Formula  Symmetry  Case  Method  Remark  Electron band mass [m₀]  observed
orthorhombic silicon diselenide  -  +1% equibiaxial strain in (100), other strain components zero  rev-vdW-DF2  -  0.60  -
copper aluminum diselenide  R-3m  -  DFT-PBE  -  0.15  -
titanium dioxide  P42/nmc  lattice parameters set to HfO2 values  mBJ  -  1.05  unstrained TiO2 (anatase, I41/amd): electron mass = 1 m_e (approximate)
HfSi2O6  C2  -  DFT-PBE  -  0.56  -
Sr2ZrPbO6  Pmm2  -  DFT-PBE  -  0.28  -
Y2Ti2O5Se2  I4/mmm  pressure: 4 GPa  DFT-r2SCAN  -  0.85  -
MoSSe  P-6m2  under biaxial strain of +1% in the (0001) plane  DFT (LDA)  -  0.58  -
ZrGeSi2O8  C2  -  DFT-r2SCAN  -  0.62  -
MgIn2TiS6  R3  -  AM05  doubtful  0.39  -
Pb2WTeO8  I-4  on the lattice of Ba2WTeO8  LAK  -  1.25  -
RbKBrI  P4/mmm  under biaxial strain of +2.4% in the (001) plane  revPBE+D3  -  0.40  -
In2Sc5AlN8  P3m1  lattice parameters set to In2Ga5AlN8 values  DFT-PBE  -  0.41  -
lanthanum scandate  P3m1  pressure: 4 GPa  DFT-r2SCAN  -  1.05  -
Y3TaO7  C2221  [010] axis strained uniaxially by -1%  optB88-vdW  -  1.17  -
Rb2SnAs2  Ibam  lattice parameters set to Cs2SnAs2 values  DFT-r2SCAN  -  0.19  -
Ba2ZrSnO6  Fm-3m  [111] axis strained uniaxially by +1.5%  DFT-PBE  -  0.45  -
cubic perovskite lead metastannate  Pm-3m  -  WC  -  0.24  -
ScGa2Al2N5  R3m  at 10 GPa  SCAN  -  1.52  -
BaSrF2Cl2  Imma  [010] axis strained uniaxially by -1%  r²SCAN+D4  -  0.57  -
Mg4Sn2SiGeO12  R3  -  DFT-PBE  -  0.34  -
KLaZr2O6  Amm2  -  DFT-PBE  doubtful  0.83  -
Pb6ZnTe7  R-3m  -  DFT-r2SCAN  -  0.14  -
molybdenum disulphide  -  2D slab, +3% uniaxial strain along the shortest lattice vector  RPBE  -  0.43  -
WMoO6  P21  [010] axis strained uniaxially by -1.5%  DFT-PBEsol  doubtful  0.58  -
Mo4SSe7  Pm  under biaxial strain of +3% in the (001) plane  r²SCAN+D3(BJ)  -  0.63  -
Cu2ScAlO4  C2/m  lattice parameters set to Cu2InAlO4 values  DFT-PBE  -  0.63  -
LaLuO3  R-3c  -  DFT (LDA)  doubtful  0.66  -
SnCO4  R-3m  -  DFT-PBEsol  -  0.53  -
Sr2ZrSnO6  P4/mmm  -  DFT-PBEsol  -  0.32  -
ScFeCl6  -  2D slab, in-plane strain: +2%, biaxial  PW91  doubtful  4.20  -
PZT 50/50  Amm2  -  DFT-PBEsol  doubtful  0.46  -
Mg6CdZnO8  P4/mmm  -  DFT-PBEsol  -  0.27  -